Computed values

According to PET-OMAD-S (machine-learned potential), Co2PtPdSi2 (P-4m2, tetragonal) (uniaxial [001] strain of +3%) has an elastic strain energy of 9.703 meV per atom and a σ (uniaxial, tension positive) of 7.515 GPa.

At the LDA level, LiFeNbO4 (Imma, orthorhombic) (uniaxial [100] strain of -1.2%) shows a volume per atom of 10.6 Å^3/atom.

According to LDA, GaN has a bulk elastic modulus of 203 GPa. When it is measured, the bulk modulus is 180 GPa.

At the PBE level, HgRuP2 (R3m, rhombohedral) (at p = 3 GPa) shows a volume per atom of 20.5 Å^3/atom.

According to HSE06@PBE, Pb3STe2 (I4/mmm, tetragonal) (+2.4% axial strain along [001] at fixed cross-section) has a calculated energy gap of 0.40 eV.

At the GFN1-xTB (tight binding) level, ordered Ge0.125Si0.875 (P-4m2, tetragonal) (under biaxial strain of -1% in the (001) plane) (remark: without LO-TO splitting) shows a highest phonon wavenumber at q = 0 (without LO–TO splitting) of 447 cm^-1.

According to PBE, MoMn2Ni (R-3m, rhombohedral) has a net magnetic moment μ of 0.57 μ_B/atom.

At the HSE06@PBE level, ordered Cd0.5Zn0.5Te (Cm, monoclinic) (under biaxial strain of -3% in the (001) plane) shows a calculated minimum direct energy gap of 1.627 eV.

According to PBE, W2MoO9 (Cmmm, orthorhombic) (uniaxial [001] strain of +0.8%) (remark: doubtful: the gap is so narrow that the bands may be inverted) has a mh* (harmonic average over directions) of 1.947 m₀.

At the rev-vdW-DF2 level, NiZnN2Cl2 (Amm2, orthorhombic) (at p = 6 GPa) (remark: doubtful: the average over energy may be far from the value at the Fermi level itself, and can even change the other way) shows a N(E) within ~0.2 eV of EF of 0.412 states/eV per atom.

At the PBE level, FeGe2 (P4/mmm) shows a lowest ω_opt(Γ) (< 0 if imaginary) of 106.6 cm^-1.

At the PBE+D3(BJ) level, RuSbBr6 (P-31m) (on the lattice of RuIrBr6) shows a net magnetic moment μ of 0.10 μ_B/atom.